Ba2Cu2PSb (P-6m2); PBEsol; near-Fermi-level density of states (DOS, window half-width ≈ 0.4 eV): 0.243 states/eV per atom
NiCo₃GeSi₃ (No. 146); PBE; near-Fermi-level density of states (DOS, window half-width ≈ 0.4 eV): 0.354 states/eV per atom
theta-TaN (P-6m2), neutral N interstitial, 36-atom cell; PBEsol; near-Fermi-level density of states (DOS, window half-width ≈ 0.4 eV): 0.135 states/eV per atom
Si₂GeC (No. 1), neutral antisite C on the Si sublattice (site 4 of 6), 36-atom cell; PBE+D3(BJ); near-Fermi-level density of states (DOS, window half-width ≈ 0.4 eV): 0.069 states/eV per atom
PbGe (F-43m), neutral Ge vacancy, 32-atom cell; r2SCAN; near-Fermi-level density of states (DOS, window half-width ≈ 0.4 eV): 0.338 states/eV per atom
PdIn (P4/mmm), neutral In vacancy, under +1% of biaxial strain in the (001) plane, 32-atom cell; PBE; near-Fermi-level density of states (DOS, window half-width ≈ 0.4 eV): 0.389 states/eV per atom
SrHg (Pm-3m), Ag substituting for Hg, 1 in 16; r2SCAN; near-Fermi-level density of states (DOS, window half-width ≈ 0.4 eV): 0.657 states/eV per atom
V₂HfC₃ (No. 71); PBEsol; near-Fermi-level density of states (DOS, window half-width ≈ 0.4 eV): 0.469 states/eV per atom; ħω_p (directional average): 4.693 eV; ⟨ρλ⟩ (orientational average): 10.29 10⁻¹⁶ Ω m²; HfC–VC mixing energy (Fm-3m endmembers as reference): 121.3 meV atom⁻¹
Se₃S (No. 229); LDA; near-Fermi-level density of states (DOS, window half-width ≈ 0.4 eV): 0.483 states/eV per atom; G_VRH: 13.16 GPa; Young's modulus (Voigt–Reuss–Hill average): 37.65 GPa; νH: 0.431
shandite-type Ni3Sn2S2 (R-3m), Pb substituting for Sn (8-fold site), 1 in 8; PBE (remark: doubtful); near-Fermi-level density of states (DOS, window half-width ≈ 0.4 eV): 0.474 states/eV per atom
NbHfN₂ (No. 187); WC; near-Fermi-level density of states (DOS, window half-width ≈ 0.4 eV): 0.353 states/eV per atom
Bi₂AgIrLu₂ (No. 160), neutral vacancy on the Bi sublattice (4-fold site), 24-atom cell; PBE; near-Fermi-level density of states (DOS, window half-width ≈ 0.4 eV): 0.288 states/eV per atom
TiSiGe (No. 22); PBE; near-Fermi-level density of states (DOS, window half-width ≈ 0.4 eV): 0.366 states/eV per atom
PdBa₂O₃ (No. 71), P substituting for O (next to 1 Pd), 1 in 15; PBEsol; near-Fermi-level density of states (DOS, window half-width ≈ 0.4 eV): 0.320 states/eV per atom
VMoNi4 (C2/m); TPSS; near-Fermi-level density of states (DOS, window half-width ≈ 0.4 eV): 0.786 states/eV per atom
AlPdLi₂ (No. 216), neutral vacancy on the Pd sublattice, 32-atom cell; PBE (remark: doubtful); near-Fermi-level density of states (DOS, window half-width ≈ 0.4 eV): 0.379 states/eV per atom